Simulation summary

formula	symmetry	case	functional	remark	result
Pd2SeTe3	P21	-	DFT-HSE06	-	calculated energy gap 0.0 eV
Cd3Zn4Se7	R3, #146	neutral V_Se defect (next to 1 Cd and 3 Zn), 28-atom supercell, referenced to the pure elements	DFT-PBEsol	-	defect formation enthalpy ΔH_f 3.1 eV
MgRu2Al3	P4/mmm, #123	-	DFT-r2SCAN	-	formation enthalpy -0.6 eV atom⁻¹
Na2ThAs2	P-3m1	(10-11) surface, 13.7 Å film	r2SCAN+SOC	doubtful: it includes the strain energy of another functional's geometry	γ_surf 1.4 J m⁻²
SrScSb	P4/nmm	(100) surface, 11.3 Å film	WC	doubtful: it includes the strain energy of another functional's geometry	γ_surf 1.0 J m⁻²
NH4At	P-43m, #215	As_N defect, substituted fraction x = 1/8	DFT (LDA)	doubtful: it includes the strain energy of another functional's geometry	ΔE_sub 3.9 eV
strontium disulfide (SrS2)	C2/c, #15	P_S defect, substituted fraction x = 1/16	DFT-r2SCAN	-	unit-cell parameter a 9.123 Å; lattice constant b 4.572 Å; cell length c 8.470 Å; mean shortest interatomic distance from the doping site 2.095 Å; relative variation of the volume per atom 0.605 %
Ba3SiO	Imma	neutral Si vacancy, 30-atom cell	r2SCAN+rVV10	-	net magnetic moment of the simulation cell (spin only) 1.926 Bohr magnetons; largest on-site spin moment 0.087 Bohr magnetons
In5Te2SeS2	C2/m, #12	neutral Se_Te defect, 30-atom supercell, referenced to the pure elements	r2SCAN+SOC	-	defect formation enthalpy ΔH_f -0.4 eV
NiAuIn4	P4/mmm	(101) surface, 11.0 Å film	PET-OMat-S (machine-learned potential)	-	γ_surf 0.6 J m⁻²
InGa3PSb3	P1, #1	(010) surface, t_film = 10.7 Å	DFT-HSE06	-	electron affinity 3.9 eV
Ba2PrSbO6	R-3, #148	-	DFT-PBEsol	-	V/N 16 Å³/atom
Co7PdNi2	P3m1, #156	-	DFT-PBEsol	-	formation enthalpy 0.0 eV atom⁻¹
HgBiAs	P3m1, #156	(11-20) surface, t_film = 6.1 Å	DFT (LDA)	-	electron affinity 4.2 eV
tin sesquisulfide (Sn2S3)	-	Cl_S defect (2-fold site) in a sheet, substituted fraction x = 1/18	MS0	-	E_vac − E_F 4.4 eV
ZrMnPt2	I-4m2	(100) surface, 7.8 Å film	DFT-r2SCAN	-	density of electronic states g(E) within roughly 0.2 eV on either side of the Fermi level 0.641 states/eV per atom; spin polarization around the Fermi energy -12.20 %; largest on-site spin moment 4.145 Bohr magnetons